First-principles data

AgTeSe₂ in I4/mmm, No. 139
functional: PET-OMAD-S (machine-learned potential)
remark: doubtful: the cell and its end members may not have kept one structure
formation energy referenced to the Im-3m phases of AgTe₃ and AgSe₃: -6.969 meV atom⁻¹